{"formula": "gaseous Co(MeCp)H⁺", "case": "triplet, rearranged, cation of: hydrido(methylcyclopentadienyl)cobalt", "xc": "ωB97X-D3(BJ)", "shortest Co-C distance [Å]": 2.158, "shortest Co-H distance [Å]": 2.398}
{"formula": "SiH3I* → SiH3* + I* on Cu(111)", "xc": "optB88-vdW//rev-vdW-DF2", "remark": "not checked against measurements", "reaction energy (each species adsorbed separately) [eV]": -1.01}